Nb10ZnAl4 [P42/mnm] by r2SCAN → volume 17 Å³/atom
AlZnON [#31] by r2SCAN → density 4.45 g/cm³, energy above competing phases 44 meV/atom, cohesive energy 4.82 eV/atom